tungsten silicide [I4/mmm], Fᵢ migration, at the highest-energy saddle point for 3D diffusion, F coordinated by 2 Si and 2 W
functional: r²SCAN
shortest F-Si distance: 1.91 Å
shortest F-W distance: 2.09 Å
distance of F from the nearest ideal Si site: 1.52 Å
length of F's hop: 1.82 Å

Si monovacancy in the vicinity of the Si₀.₇₅Ge₀.₂₅(110)/SiO₂ interface with Si₀.₇₅Ge₀.₂₅ biaxially strained to the Si lattice parameter, 2.9 Å into Si₀.₇₅Ge₀.₂₅ from interface no. 1, site having 2 Ge and 2 Si atoms as bonding partners
functional: r²SCAN
remark: one site in one model; a metastable level in HSE06; the carrier is trapped on other atoms nearby; the same calculation in HSE06 missed its lab check
transition level above valence band of Si0.75Ge0.25 (-1/-2): 0.45 eV

C-type scandium sesquioxide, pair made of H in an interstitial position and a vacant O site, C1 geometry, q = +1
functional: HSE06 at r2SCAN's lattice
remark: the H fills the vacancy
mean distance from H to 4 Sc neighbours (for the defect's H): 2.226 Å

a single Nb adatom on Cu(110)
functional: transition-state theory on r2SCAN+rVV10
remark: this method missed its lab check on barriers; the adatom is metastable, as it's lower once it enters or rearranges the surface; functionals disagree on its spin; the prefactor is assumed, and may be tenfold off
rate per path of exchange with a surface atom (25 °C): 3.4e+09 s⁻¹
rate per path of exchange with a surface atom (100 °C): 1.2e+10 s⁻¹
rate per path of exchange with a surface atom (250 °C): 5.2e+10 s⁻¹

transfer of an H atom from adsorbed Mo((CH₃)₃CN)2(N(CH₃)₂)2 to the Mo(321) surface, giving Mo(CH₃C(CH₂)(CH₃)N)((CH₃)₃CN)(N(CH₃)₂)2* + H*, with 7.8 O atoms per nm² already adsorbed, periodic surface cell of 1.67 square nanometres
functional: optB88-vdW//rev-vdW-DF2
remark: the same calculation in rev-vdW-DF2 missed its lab check on clean surfaces' barriers; the layer rearranges into a higher form than its reference, and a lower one may exist
energy of the transition state relative to the gas-phase reactant: -2.10 eV
energy of the transition state less that on the clean surface, both relative to the gas: 1.95 eV

amorphous-phase In₂O₃, O atom (bonded to 3 In; 3.62 Å from the defect) at an O vacancy holding one H (charge +1; as H on metal; the missing O was bonded to 4 In; nearest metals In at 2.3 Å, In at 2.4 Å, In at 2.5 Å, In at 2.6 Å and In at 3.5 Å)
functional: HSE06 on r2SCAN geometries
remark: such values missed their lab check; a learned potential made the glass
quadrupole coupling C_Q of ¹⁷O: 5.85 MHz

substitutional As on Si sites at the MoSi₂(110)/TaN(0001) interface (tetragonal MoSi₂, N-terminated WC-type TaN), 1 solute per 0.71 nm², 4:9 surface unit cell match, twist angle 0.1°, TaN strain 2.8% and 2.5%
functional: r²SCAN
remark: not checked against measurements; an idealized interface, with no sites tried inside the TaN
segregation energy from a substitutional site in bulk MoSi2 (negative if bound) (most stable site): -0.78 eV

alpha-quartz GeO2 [P3121], Ti on Ge's site, charge +1, spin 1/2, about C1 symmetry, nucleus: Ge with 4 O at 1.73 to 1.75 Å, 3.64 Å from the atom with the most spin
functional: r2SCAN on HSE06 geometries
remark: a lower, rearranged state exists
quadrupole coupling eQVzz/h of ⁷³Ge: -15.9 MHz
net spin on the atom (in its Voronoi cell): -0.001 electrons

gaseous TeH(vinyl), name: hydrido(vinyl)tellurium
functional: binary-encounter-Bethe (BEB) theory on Hartree-Fock orbitals with an ωB97M-V threshold
remark: this method missed its lab check
peak total electron-impact ionization cross section: 10.5 Å²

wurtzite gallium mononitride [P6₃mc], pair made of a Mn-on-Ga substitution and a Ca-on-Ga substitution, charge -1, spin 2, about Cs symmetry, nucleus: N with 1 Mn at 1.87 Å, 2 Ga at 1.91 Å and 1 Ca at 2.26 Å, 1.87 Å from the atom with the most spin
functional: r2SCAN on HSE06 geometries
remark: in a test radical the isotropic part was over 25% off the all-electron value
isotropic ¹⁴N hyperfine coupling a: 0.26 MHz
axial ¹⁴N hyperfine coupling b (A∥ = a + 2b): -1.84 MHz

saturated AlN(10-10) with one Al–OH bond per topmost Al and one N–H bond per topmost N, band of the bend of NH bonded to three Al (the lower in wavenumber of 2 such; 3 modes per cell) at the reacting site before the step O-H* + MoO2Cl2 → O-MoO2Cl* + HCl, slab model with a cell area of 0.9 nm²
functional: PBEsol
remark: not checked against measurements; rough, from few k-points
infrared intensity (per cell, summed over both in-plane directions): 930 km/mol

m-zirconium(IV) oxide, pair made of H in an interstitial position and a La-on-Zr substitution, charge -1, spin 1/2, about C1 symmetry, nucleus: Zr with 7 O at 2.14 to 2.23 Å and 1 H at 2.37 Å, with the most spin
functional: r2SCAN on HSE06 geometries
remark: hardly checked against measurements for such a metal; this charge is never the stable one; the orbital term is left out, and may be large; the isotropic part lacks core polarization; in a test radical the isotropic part was over 25% off the all-electron value
axial ⁹¹Zr hyperfine coupling b (A∥ = a + 2b): -10.1 MHz

zircon-type ZrSiO₄, pair made of a P-on-Si substitution and a La-on-Zr substitution, charge 0, atom: O with 1 P at 1.55 Å and 2 Zr at 2.22 to 2.31 Å, 1.5 Å from the defect
functional: r²SCAN
Bader charge of O (ground state): -1.49 e
change in the Bader charge of O (from the perfect crystal): -0.01 e

surface-hydroxylated α-Al₂O₃(0001) with bridge-bonded OH at an areal density of 15.3 nm⁻², band of the bend of OH bonded to two Al and Ti (mixed with the bend of OH bonded to two Al; the highest in wavenumber of 4 such; one mode per cell) at the reacting site after the step O-SiMe3* + TiCl4 → O-TiCl3* + SiMe3Cl (earlier: SiMe3(NMe2) binds at O-H and loses NMe2 as HNMe2), slab model with a cell area of 1.4 nm²
functional: rev-vdW-DF2
remark: not checked against measurements; the product may have lower forms
infrared intensity (per cell, field normal to the surface): 2.8 km/mol

Si–Ge bond cleavage in SiH₂(GeH₃)-GeH₃ (a cluster model of SiGe) by HF together with H₃O⁺ in aqueous solution, 3 extra explicit H2O, [preassociated etchant] = 1 M, associative mechanism
functional: ωB97M-V/SMD//B3LYP-D4
remark: this method missed its lab check; no saddle was found, so a constrained structure stands in for it
Gibbs energy of the first transition state relative to the separated reactants (Si-F forms and H transfer, 25 °C): 109.7 kJ/mol

gaseous AlH(SMe), name: hydrido(methanethiolato)aluminium
functional: G0W0@ωB97X-D3(BJ)//ωB97X-D3(BJ)
remark: not checked against measurements
binding energy of occupied level 7 (counted from the highest, with levels of like energy grouped): 13.6 eV
binding energy of occupied level 8 (counted from the highest, with levels of like energy grouped): 14.0 eV
binding energy of occupied level 9 (counted from the highest, with levels of like energy grouped): 15.2 eV
binding energy of occupied level 10 (counted from the highest, with levels of like energy grouped): 15.3 eV
binding energy of occupied level 11 (counted from the highest, with levels of like energy grouped): 20.3 eV
binding energy of occupied level 12 (counted from the highest, with levels of like energy grouped): 24.2 eV